Crystal	Symmetry	Case	Theory	Remark	Result
CuAl2-type CuIn2	I4/mcm	-	PET-MAD-S 1.6 (machine-learned potential)	-	c44 11.59 GPa; isotropic Poisson ratio (VRH) 0.377; longitudinal acoustic velocity (polycrystalline average) 3.311 km s⁻¹; isotropic aggregate VS 1.473 km s⁻¹; Debye temperature from elastic constants 184.2 K
Ca3 Zn4(010) surface	Immm	6.6 Å thin film	HSE06	doubtful	density of electronic states g(E) within roughly 0.2 eV on either side of the Fermi level 0.576 states/eV per atom
Al4 Cu1 Ir3	P4/mmm	point defect N_i^0, 32-atom cell, chemical potentials of the pure elements	r²SCAN+D3(BJ)-ATM	-	formation energy E_f 0.7 eV
Ge1 Pd9 Zr2	P4/mmm	point defect Ti_Zr, on 1 of 4 sublattice sites	PET-OMat-S (machine-learned potential)	-	substitution energy 0.7 eV
Cl5 Cs2 Sc1	P4/mmm	point defect Mg_Sc, on 1 of 4 sublattice sites	TM	doubtful: the moment doesn't fit the electron count, so bands are partly filled on this k-mesh	net spin magnetic moment per cell 0.877 Bohr magnetons; largest atomic spin magnetic moment 0.141 Bohr magnetons
CdI2-type ZrTe2	-	point defect Ta_Zr, on 1 of 9 sublattice sites	r²SCAN+D3(BJ)	-	density of electronic states g(E) within roughly 0.4 eV on either side of the Fermi level 0.326 states/eV per atom
Al2 In2 N3 P1	Pm	-	r²SCAN+SOC	-	density of electronic states g(E) within roughly 0.4 eV on either side of the Fermi level 0.041 states/eV per atom
Ga1 S8 V4(001) surface	F-43m	9.5 Å thin film	r²SCAN+rVV10	-	density of electronic states g(E) within roughly 0.2 eV on either side of the Fermi level 0.537 states/eV per atom
Cu2 Mn1 S4 Si1	I-42m	point defect Cu_Si^0, supercell of 32 atoms	PBEsol	-	net spin magnetic moment per cell 17 Bohr magnetons; largest atomic spin magnetic moment 3.974 Bohr magnetons
B2 YAg	-	point defect Y_Ag^0, supercell of 32 atoms	PBEsol	-	density of electronic states g(E) within roughly 0.4 eV on either side of the Fermi level 0.976 states/eV per atom
Co2 Ni1 Si2 Ti1(010) surface	P2_1/m	3.6 Å thin film	HSE06	-	E_vac − EF 4.5 eV
Al3 Cr1(0001) surface	P6_3/mmc	6.8 Å thin film	r2SCAN	doubtful	mL (most magnetic element) -0.004 Bohr magnetons
Au11 Pt1 Sr1	P-1	point defect Cu_Au (next to 11 Au, 1 Pt and 1 Sr), on 1 of 22 sublattice sites	r2SCAN	-	density of electronic states g(E) within roughly 0.4 eV on either side of the Fermi level 0.269 states/eV per atom
NiAs-type AlAs	P63/mmc	Si substituting for Al, 1 in 18	r2SCAN	-	a-axis length 3.751 angstrom; lattice parameter c 5.926 angstrom; mean dopant–neighbour distance over the 6 closest atoms 2.602 angstrom; ΔV_atom/V_atom -0.172 %
Sc6Te3SeS2	C2/m	-	PET-OMat-S (machine-learned potential)	-	lowest zone-centre optic mode frequency (negative when imaginary) 77.14 1/cm
ilmenite CdSnO3	-	point defect Rh_Sn, on 1 of 8 sublattice sites	RS-DDH	-	net spin magnetic moment per cell 1 Bohr magnetons